Simulation summary

Calculations on BaNi2Sn2 intermetallic [C2/m] with DFT-r2SCAN yield a mean Bader charge (Ba) of 1.27 e, a mean Bader charge (Ni) of -0.46 e and a mean Bader charge (Sn) of -0.18 e. Calculations on C7H4AgBrO3 [P21/c] with r²SCAN+rVV10 yield a bulk over shear modulus of 2.14, a longitudinal sound speed of 3.29 km/s, a transverse sound speed of 1.76 km/s, a mean sound speed of 1.97 km/s, a Debye temperature of 261 K and a minimum lattice thermal conductivity of 0.75 W/(m K).